Task: estimate the r²SCAN result for an O atom (bonded to 3 In and 1 Ga; 3.21 Å from the defect) at an O vacancy holding one H (charge -1; as H on metal; the missing O was bonded to 3 In and 1 Ga; nearest metals Ga at 1.9 Å, In at 2.6 Å, In at 2.7 Å, In at 3.1 Å and Ga at 3.2 Å) in low-density amorphous structure of InGaZnO4 at 5.53 grams per cubic centimetre (remark: such values missed their lab check; a learned potential made the glass; metals trap two of the electrons, and in HSE06 such forms are almost never as stable as charge +1; includes a lasting rearrangement of the glass; the sign means little, as η is near 1).
Answer: NQCC C_Q for ¹⁷O 1.86 MHz and electric field gradient asymmetry parameter 0.91

Task: estimate the DD-PBE0 on HSE06 geometries result for a substitutional carbon impurity at the oxygen site in beta-gallium oxide (charge +1, spin 1/2, on the O site with 3 Ga at a mean 1.87 Å, about Cs symmetry, nucleus: Ga with 3 O at 1.83 to 1.91 Å and 1 C at 1.97 Å, 1.97 Å from the atom with the most spin, mean of 2 alike) (remark: this charge is never the stable one).
Answer: nuclear quadrupole coupling constant (NQCC) of gallium-69 -33.4 MHz and site spin magnetisation (Voronoi-cell integration) 0.016 electrons